{"compound": "C₈H₁₀N₂", "space_group": "P2₁/c", "method": "r²SCAN+rVV10", "F_vib(50 K) [meV atom⁻¹]": 229, "F_vib(100 K) [meV atom⁻¹]": 228, "F_vib(200 K) [meV atom⁻¹]": 223, "F_vib(298 K) [meV atom⁻¹]": 215, "F_vib(600 K) [meV atom⁻¹]": 174, "F_vib(1000 K) [meV atom⁻¹]": 85}
{"compound": "Cu6InO8", "space_group": "Fm-3m", "method": "r²SCAN", "F_vib(50 K) [meV atom⁻¹]": 64, "F_vib(100 K) [meV atom⁻¹]": 62, "F_vib(200 K) [meV atom⁻¹]": 54, "F_vib(298 K) [meV atom⁻¹]": 38, "F_vib(600 K) [meV atom⁻¹]": -48, "F_vib(1000 K) [meV atom⁻¹]": -219}
{"compound": "LaCu2In", "space_group": "Fm-3m", "method": "r²SCAN", "F_vib(50 K) [meV atom⁻¹]": 16, "F_vib(100 K) [meV atom⁻¹]": 8, "F_vib(200 K) [meV atom⁻¹]": -23, "F_vib(298 K) [meV atom⁻¹]": -65, "F_vib(600 K) [meV atom⁻¹]": -241, "F_vib(1000 K) [meV atom⁻¹]": -535}
{"compound": "CsCl-type MgRh", "method": "r²SCAN", "F_vib(50 K) [meV atom⁻¹]": 38, "F_vib(100 K) [meV atom⁻¹]": 35, "F_vib(200 K) [meV atom⁻¹]": 19, "F_vib(298 K) [meV atom⁻¹]": -7, "F_vib(600 K) [meV atom⁻¹]": -127, "F_vib(1000 K) [meV atom⁻¹]": -346}
{"compound": "Al2 As2 K1 Na1 O9", "space_group": "Pnma", "method": "r²SCAN", "F_vib(50 K) [meV atom⁻¹]": 76, "F_vib(100 K) [meV atom⁻¹]": 74, "F_vib(200 K) [meV atom⁻¹]": 65, "F_vib(298 K) [meV atom⁻¹]": 49, "F_vib(600 K) [meV atom⁻¹]": -33, "F_vib(1000 K) [meV atom⁻¹]": -197}
{"compound": "Ta2 Te1", "space_group": "P4/nmm", "method": "r²SCAN+rVV10", "F_vib(50 K) [meV atom⁻¹]": 23, "F_vib(100 K) [meV atom⁻¹]": 17, "F_vib(200 K) [meV atom⁻¹]": -7, "F_vib(298 K) [meV atom⁻¹]": -43, "F_vib(600 K) [meV atom⁻¹]": -196, "F_vib(1000 K) [meV atom⁻¹]": -460}
{"compound": "Mg1 O4 Te1", "space_group": "P2₁/c", "method": "r²SCAN", "F_vib(50 K) [meV atom⁻¹]": 77, "F_vib(100 K) [meV atom⁻¹]": 76, "F_vib(200 K) [meV atom⁻¹]": 70, "F_vib(298 K) [meV atom⁻¹]": 58, "F_vib(600 K) [meV atom⁻¹]": -15, "F_vib(1000 K) [meV atom⁻¹]": -166}
{"compound": "Ba3SnTeS4", "space_group": "Cmcm", "method": "r²SCAN+rVV10", "F_vib(50 K) [meV atom⁻¹]": 24, "F_vib(100 K) [meV atom⁻¹]": 17, "F_vib(200 K) [meV atom⁻¹]": -10, "F_vib(298 K) [meV atom⁻¹]": -48, "F_vib(600 K) [meV atom⁻¹]": -209, "F_vib(1000 K) [meV atom⁻¹]": -482}
{"compound": "Ba1 Cu2 F8", "space_group": "C2", "method": "r²SCAN", "F_vib(50 K) [meV atom⁻¹]": 51, "F_vib(100 K) [meV atom⁻¹]": 47, "F_vib(200 K) [meV atom⁻¹]": 32, "F_vib(298 K) [meV atom⁻¹]": 8, "F_vib(600 K) [meV atom⁻¹]": -105, "F_vib(1000 K) [meV atom⁻¹]": -311}
{"compound": "Cl3 N1 Pr4 S3", "space_group": "P6₃mc", "method": "r²SCAN", "F_vib(50 K) [meV atom⁻¹]": 34, "F_vib(100 K) [meV atom⁻¹]": 29, "F_vib(200 K) [meV atom⁻¹]": 9, "F_vib(298 K) [meV atom⁻¹]": -21, "F_vib(600 K) [meV atom⁻¹]": -157, "F_vib(1000 K) [meV atom⁻¹]": -395}
{"compound": "MgRh2SnO6", "space_group": "R3", "method": "r²SCAN", "F_vib(50 K) [meV atom⁻¹]": 74, "F_vib(100 K) [meV atom⁻¹]": 73, "F_vib(200 K) [meV atom⁻¹]": 67, "F_vib(298 K) [meV atom⁻¹]": 54, "F_vib(600 K) [meV atom⁻¹]": -20, "F_vib(1000 K) [meV atom⁻¹]": -173}
{"compound": "Ca2 Cu1 O8 Rh3", "space_group": "Cm", "method": "r²SCAN", "F_vib(50 K) [meV atom⁻¹]": 66, "F_vib(100 K) [meV atom⁻¹]": 65, "F_vib(200 K) [meV atom⁻¹]": 57, "F_vib(298 K) [meV atom⁻¹]": 41, "F_vib(600 K) [meV atom⁻¹]": -42, "F_vib(1000 K) [meV atom⁻¹]": -208}
{"compound": "Bi1 F1 S1", "space_group": "Pnma", "method": "r²SCAN+rVV10", "F_vib(50 K) [meV atom⁻¹]": 32, "F_vib(100 K) [meV atom⁻¹]": 27, "F_vib(200 K) [meV atom⁻¹]": 7, "F_vib(298 K) [meV atom⁻¹]": -24, "F_vib(600 K) [meV atom⁻¹]": -161, "F_vib(1000 K) [meV atom⁻¹]": -403}
{"compound": "Cu1 Na2 S3 Sb1", "space_group": "P2₁/c", "method": "r²SCAN", "F_vib(50 K) [meV atom⁻¹]": 30, "F_vib(100 K) [meV atom⁻¹]": 25, "F_vib(200 K) [meV atom⁻¹]": 4, "F_vib(298 K) [meV atom⁻¹]": -27, "F_vib(600 K) [meV atom⁻¹]": -168, "F_vib(1000 K) [meV atom⁻¹]": -413}
{"compound": "dysprosium orthotantalate", "space_group": "C2/c", "method": "r²SCAN", "F_vib(50 K) [meV atom⁻¹]": 67, "F_vib(100 K) [meV atom⁻¹]": 65, "F_vib(200 K) [meV atom⁻¹]": 56, "F_vib(298 K) [meV atom⁻¹]": 38, "F_vib(600 K) [meV atom⁻¹]": -50, "F_vib(1000 K) [meV atom⁻¹]": -222}
{"compound": "α-trimagnesium diantimonide", "method": "r²SCAN+rVV10", "F_vib(50 K) [meV atom⁻¹]": 28, "F_vib(100 K) [meV atom⁻¹]": 23, "F_vib(200 K) [meV atom⁻¹]": 1, "F_vib(298 K) [meV atom⁻¹]": -31, "F_vib(600 K) [meV atom⁻¹]": -175, "F_vib(1000 K) [meV atom⁻¹]": -424}
{"compound": "CdVO3Cl", "space_group": "Pnma", "method": "r²SCAN", "F_vib(50 K) [meV atom⁻¹]": 60, "F_vib(100 K) [meV atom⁻¹]": 57, "F_vib(200 K) [meV atom⁻¹]": 44, "F_vib(298 K) [meV atom⁻¹]": 22, "F_vib(600 K) [meV atom⁻¹]": -83, "F_vib(1000 K) [meV atom⁻¹]": -277}
{"compound": "Co1 P3 Si3", "space_group": "P2₁", "method": "r²SCAN", "F_vib(50 K) [meV atom⁻¹]": 61, "F_vib(100 K) [meV atom⁻¹]": 60, "F_vib(200 K) [meV atom⁻¹]": 53, "F_vib(298 K) [meV atom⁻¹]": 38, "F_vib(600 K) [meV atom⁻¹]": -45, "F_vib(1000 K) [meV atom⁻¹]": -212}
{"compound": "Ge1 Nb1 O6 Sc1", "space_group": "P4₂nm", "method": "r²SCAN", "F_vib(50 K) [meV atom⁻¹]": 73, "F_vib(100 K) [meV atom⁻¹]": 72, "F_vib(200 K) [meV atom⁻¹]": 65, "F_vib(298 K) [meV atom⁻¹]": 52, "F_vib(600 K) [meV atom⁻¹]": -24, "F_vib(1000 K) [meV atom⁻¹]": -180}
{"compound": "MgNb4O10", "space_group": "P1", "method": "r²SCAN", "F_vib(50 K) [meV atom⁻¹]": 71, "F_vib(100 K) [meV atom⁻¹]": 70, "F_vib(200 K) [meV atom⁻¹]": 63, "F_vib(298 K) [meV atom⁻¹]": 49, "F_vib(600 K) [meV atom⁻¹]": -30, "F_vib(1000 K) [meV atom⁻¹]": -189}
{"compound": "La2 Li1 O6 V1", "space_group": "P-1", "method": "r²SCAN", "F_vib(50 K) [meV atom⁻¹]": 65, "F_vib(100 K) [meV atom⁻¹]": 64, "F_vib(200 K) [meV atom⁻¹]": 54, "F_vib(298 K) [meV atom⁻¹]": 36, "F_vib(600 K) [meV atom⁻¹]": -54, "F_vib(1000 K) [meV atom⁻¹]": -228}
{"compound": "La4 N2 S1 Se2", "space_group": "C2/m", "method": "r²SCAN", "F_vib(50 K) [meV atom⁻¹]": 35, "F_vib(100 K) [meV atom⁻¹]": 31, "F_vib(200 K) [meV atom⁻¹]": 11, "F_vib(298 K) [meV atom⁻¹]": -19, "F_vib(600 K) [meV atom⁻¹]": -154, "F_vib(1000 K) [meV atom⁻¹]": -390}
{"compound": "α-zinc borate phosphate", "method": "r²SCAN", "F_vib(50 K) [meV atom⁻¹]": 87, "F_vib(100 K) [meV atom⁻¹]": 86, "F_vib(200 K) [meV atom⁻¹]": 77, "F_vib(298 K) [meV atom⁻¹]": 62, "F_vib(600 K) [meV atom⁻¹]": -17, "F_vib(1000 K) [meV atom⁻¹]": -173}
{"compound": "LaCoTeO6", "space_group": "P312", "method": "r²SCAN+U", "F_vib(50 K) [meV atom⁻¹]": 73, "F_vib(100 K) [meV atom⁻¹]": 72, "F_vib(200 K) [meV atom⁻¹]": 63, "F_vib(298 K) [meV atom⁻¹]": 48, "F_vib(600 K) [meV atom⁻¹]": -32, "F_vib(1000 K) [meV atom⁻¹]": -193}